Computed values

MACE-MPA-0 (machine-learned potential) gives TiCo2ZnGe2 (#164) a Hill shear modulus of 40.75 GPa, an E_Hill of 111.7 GPa, a single-crystal elastic constant C11 of 269.9 GPa, a single-crystal elastic constant C12 of 134.6 GPa, a single-crystal elastic constant C13 of 125.0 GPa and a single-crystal elastic constant C33 of 128.4 GPa. HSE06 predicts that YTiPdCu (#216) (remark: doubtful: the cell is unstable against strain in DFT) has a Hill shear modulus of 28.76 GPa, an E_Hill of 77.65 GPa, a single-crystal elastic constant C11 of 119.3 GPa, a single-crystal elastic constant C12 of 69.97 GPa, a single-crystal elastic constant C44 of 31.84 GPa and a Hill-averaged Poisson ratio of 0.350. SevenNet-0 (machine-learned potential) gives InSnF5 (#71) a Hill shear modulus of 12.75 GPa, an E_Hill of 33.88 GPa, a Hill-averaged Poisson ratio of 0.328, a longitudinal sound speed in the polycrystalline material of 3.662 km/s, a speed of sound (shear waves, polycrystal) of 1.852 km/s and an elastic Debye temperature θD of 224.2 K. MACE-MPA-0 (machine-learned potential) predicts that Cd3HgZnSTe4 (#8) has a Hill shear modulus of 14.29 GPa, an E_Hill of 38.04 GPa, a highest zone-center phonon frequency of the computed cell of 248.9 cm⁻¹, an energy of mixing ΔE_mix (reference states: Cd4ZnSTe4 and Hg4ZnSTe4, both in space group Cm) of 11.69 meV/atom, a Hill-averaged Poisson ratio of 0.331 and a longitudinal sound speed in the polycrystalline material of 3.135 km/s. PET-OMat-S (machine-learned potential) gives Zr4N (#221) a Hill shear modulus of 57.16 GPa, an E_Hill of 149.4 GPa, a single-crystal elastic constant C11 of 189.9 GPa, a single-crystal elastic constant C12 of 98.21 GPa, a single-crystal elastic constant C44 of 66.26 GPa and a Hill-averaged Poisson ratio of 0.307. MACE-MPA-0 (machine-learned potential) gives Y3HfAl8 (#156) a Hill shear modulus of 62.49 GPa, an E_Hill of 152.1 GPa, a single-crystal elastic constant C11 of 177.1 GPa, a single-crystal elastic constant C12 of 45.16 GPa, a single-crystal elastic constant C13 of 53.02 GPa and a single-crystal elastic constant C33 of 150.8 GPa. Stillinger-Weber (force field) predicts that Hg5SSeTe3 (#160) has a Hill shear modulus of 16.13 GPa, an E_Hill of 43.50 GPa, a single-crystal elastic constant C11 of 71.18 GPa, a single-crystal elastic constant C12 of 37.53 GPa, a single-crystal elastic constant C13 of 34.61 GPa and a single-crystal elastic constant C33 of 74.74 GPa. MACE-MPA-0 (machine-learned potential) gives LuZr2N3 (#139) a Hill shear modulus of 147.2 GPa, an E_Hill of 363.6 GPa, a single-crystal elastic constant C11 of 428.1 GPa, a single-crystal elastic constant C12 of 157.5 GPa, a single-crystal elastic constant C13 of 104.1 GPa and a single-crystal elastic constant C33 of 473.8 GPa. PET-OMat-S (machine-learned potential) gives BeZn3S4 (#215) a Hill shear modulus of 39.32 GPa, an E_Hill of 100.2 GPa, a single-crystal elastic constant C11 of 108.6 GPa, a single-crystal elastic constant C12 of 56.87 GPa, a single-crystal elastic constant C44 of 52.10 GPa and a Hill-averaged Poisson ratio of 0.275. PET-OMAD-S (machine-learned potential) gives YScP2 (#123) a Hill shear modulus of 57.68 GPa, an E_Hill of 142.3 GPa, a highest zone-center phonon frequency of the computed cell of 334.4 cm⁻¹, an energy of mixing ΔE_mix (reference states: ScP and YP, both in space group Fm-3m) of 50.69 meV/atom, a Hill-averaged Poisson ratio of 0.233 and a longitudinal sound speed in the polycrystalline material of 6.413 km/s. GGA-PBEsol gives cubic perovskite cesium calcium chloride a Hill shear modulus of 14.87 GPa, an E_Hill of 37.78 GPa, a single-crystal elastic constant C11 of 61.28 GPa, a single-crystal elastic constant C12 of 10.50 GPa and a single-crystal elastic constant C44 of 10.24 GPa. PET-MAD-S 1.6 (machine-learned potential) predicts that Ga5N4P (#160) has a Hill shear modulus of 79.89 GPa, an E_Hill of 204.2 GPa, a single-crystal elastic constant C11 of 265.3 GPa, a single-crystal elastic constant C12 of 97.09 GPa, a single-crystal elastic constant C13 of 81.59 GPa and a single-crystal elastic constant C33 of 331.5 GPa. r²SCAN+rVV10 gives ordered CrSe1.5S0.5 (#8) (remark: doubtful: it relaxed to a cell whose proportions differ from the given one's by over 8%) a Hill shear modulus of 20.99 GPa, an E_Hill of 53.75 GPa, a highest zone-center phonon frequency of the computed cell of 357.9 cm⁻¹, a maximum atom-resolved spin moment of 2.482 Bohr magnetons, an energy of mixing ΔE_mix (reference states: CrS2 and CrSe2, both in space group P63/mmc) of -50.63 meV/atom and a Hill-averaged Poisson ratio of 0.280. SevenNet-0 (machine-learned potential) gives CrIn2SbO8 (#65) a Hill shear modulus of 54.28 GPa, an E_Hill of 144.8 GPa, a Hill-averaged Poisson ratio of 0.333, a longitudinal sound speed in the polycrystalline material of 6.027 km/s, a speed of sound (shear waves, polycrystal) of 3.013 km/s and an elastic Debye temperature θD of 436.0 K. SevenNet-0 (machine-learned potential) predicts that TiMn2O6 (#162) (remark: not the ground state) has a Hill shear modulus of 87.40 GPa, an E_Hill of 233.2 GPa, a single-crystal elastic constant C11 of 369.1 GPa, a single-crystal elastic constant C12 of 185.7 GPa, a single-crystal elastic constant C13 of 184.4 GPa and a single-crystal elastic constant C33 of 281.4 GPa. vdW-DF2 predicts that CaTc2O8 (P-3m1) has a Hill shear modulus of 10.74 GPa, an E_Hill of 26.27 GPa, a single-crystal elastic constant C11 of 63.49 GPa, a single-crystal elastic constant C12 of 24.10 GPa and a single-crystal elastic constant C13 of 12.17 GPa. PET-OMat-S (machine-learned potential) gives Hf3Ru2Cu (#123) a Hill shear modulus of 74.72 GPa, an E_Hill of 194.8 GPa, a single-crystal elastic constant C11 of 296.1 GPa, a single-crystal elastic constant C12 of 98.87 GPa, a single-crystal elastic constant C13 of 114.2 GPa and a single-crystal elastic constant C33 of 241.6 GPa. PET-OMAD-S (machine-learned potential) gives Y2In2GaN5 (#166) a Hill shear modulus of 55.14 GPa, an E_Hill of 149.0 GPa, a single-crystal elastic constant C11 of 281.4 GPa, a single-crystal elastic constant C12 of 137.3 GPa, a single-crystal elastic constant C13 of 92.43 GPa and a single-crystal elastic constant C33 of 298.8 GPa. PET-OMAD-S (machine-learned potential) gives MoAs2 (molybdenum diarsenide) (#12) (external pressure of 10 GPa) a Hill shear modulus of 101.1 GPa, an E_Hill of 257.9 GPa, a Hill-averaged Poisson ratio of 0.276, a longitudinal sound speed in the polycrystalline material of 6.108 km/s, a speed of sound (shear waves, polycrystal) of 3.400 km/s and an elastic Debye temperature θD of 451.6 K. PET-MAD-S 1.6 (machine-learned potential) predicts that KTaN2 (#122) has a Hill shear modulus of 21.74 GPa, an E_Hill of 57.41 GPa, a single-crystal elastic constant C11 of 105.7 GPa, a single-crystal elastic constant C12 of 26.21 GPa, a single-crystal elastic constant C13 of 38.53 GPa and a single-crystal elastic constant C33 of 67.35 GPa. PET-OMAD-S (machine-learned potential) predicts that ScInS2 (#194) has a Hill shear modulus of 30.62 GPa, an E_Hill of 76.94 GPa, a single-crystal elastic constant C11 of 90.21 GPa, a single-crystal elastic constant C12 of 28.24 GPa, a single-crystal elastic constant C13 of 32.05 GPa and a single-crystal elastic constant C33 of 111.3 GPa. GFN1-xTB (tight binding) predicts that ordered Ge0.5Si4.5C (#25) has a Hill shear modulus of 58.57 GPa, an E_Hill of 150.3 GPa, a Hill-averaged Poisson ratio of 0.283, a Vickers hardness (empirical model) of 8.844 GPa and a longitudinal sound speed in the polycrystalline material of 8.476 km/s. PET-OMat-S (machine-learned potential) predicts that half-Heusler sodium zinc antimonide has a Hill shear modulus of 23.47 GPa, an E_Hill of 58.34 GPa, a single-crystal elastic constant C11 of 69.40 GPa, a single-crystal elastic constant C12 of 21.99 GPa, a single-crystal elastic constant C44 of 23.32 GPa and a Hill-averaged Poisson ratio of 0.243. PET-OMat-S (machine-learned potential) predicts that Cu2HfAs2 (#164) has a Hill shear modulus of 39.77 GPa, an E_Hill of 106.8 GPa, a single-crystal elastic constant C11 of 186.9 GPa, a single-crystal elastic constant C12 of 78.66 GPa, a single-crystal elastic constant C13 of 82.76 GPa and a single-crystal elastic constant C33 of 162.7 GPa. PET-OMat-S (machine-learned potential) predicts that CrFeCoSn (#216) has a Hill shear modulus of 36.95 GPa, an E_Hill of 101.7 GPa, a single-crystal elastic constant C11 of 156.8 GPa, a single-crystal elastic constant C12 of 128.0 GPa, a single-crystal elastic constant C44 of 67.94 GPa and a Hill-averaged Poisson ratio of 0.377. PET-OMAD-S (machine-learned potential) predicts that ordered MgS0.2Se0.8 (#71) has a Hill shear modulus of 43.51 GPa, an E_Hill of 106.6 GPa, a Hill-averaged Poisson ratio of 0.225, a longitudinal sound speed in the polycrystalline material of 5.557 km/s, a speed of sound (shear waves, polycrystal) of 3.310 km/s and an elastic Debye temperature θD of 404.4 K. MACE-MPA-0 (machine-learned potential) predicts that NiTeSe (Pmn21) has a Hill shear modulus of 30.74 GPa, an E_Hill of 81.01 GPa, a Hill-averaged Poisson ratio of 0.318, a longitudinal sound speed in the polycrystalline material of 4.007 km/s, a speed of sound (shear waves, polycrystal) of 2.071 km/s and an elastic Debye temperature θD of 252.3 K. PET-MAD-S 1.6 (machine-learned potential) predicts that CaAs3 (#12) has a Hill shear modulus of 18.41 GPa, an E_Hill of 48.38 GPa, a Hill-averaged Poisson ratio of 0.314, a longitudinal sound speed in the polycrystalline material of 3.794 km/s, a speed of sound (shear waves, polycrystal) of 1.977 km/s and an elastic Debye temperature θD of 230.5 K. PET-MAD-S 1.6+D3(BJ) (machine-learned potential) predicts that Ba2Ag5BiS6 (C2/m) has a Hill shear modulus of 20.88 GPa, an E_Hill of 55.68 GPa, a Hill-averaged Poisson ratio of 0.333, a longitudinal sound speed in the polycrystalline material of 3.667 km/s, a speed of sound (shear waves, polycrystal) of 1.834 km/s and an elastic Debye temperature θD of 214.7 K. LDA gives CdHg2SeTe2 (#119) a Hill shear modulus of 14.29 GPa, an E_Hill of 39.05 GPa, a single-crystal elastic constant C11 of 74.37 GPa, a single-crystal elastic constant C12 of 30.64 GPa, a single-crystal elastic constant C13 of 43.03 GPa and a single-crystal elastic constant C33 of 58.02 GPa. MACE-MPA-0 (machine-learned potential) gives TaW3Ni2 (Fmm2) a Hill shear modulus of 74.43 GPa, an E_Hill of 204.4 GPa, a highest zone-center phonon frequency of the computed cell of 254.9 cm⁻¹, an energy of mixing ΔE_mix (reference states: W2Ni and Ta2Ni, both in space group I4/mcm) of -22.17 meV/atom, a Hill-averaged Poisson ratio of 0.373 and a longitudinal sound speed in the polycrystalline material of 4.752 km/s. PET-OMAD-S (machine-learned potential) gives MoSn2 (#140) a Hill shear modulus of 69.28 GPa, an E_Hill of 175.5 GPa, a single-crystal elastic constant C11 of 216.5 GPa, a single-crystal elastic constant C12 of 69.55 GPa, a single-crystal elastic constant C13 of 80.22 GPa and a single-crystal elastic constant C33 of 237.2 GPa.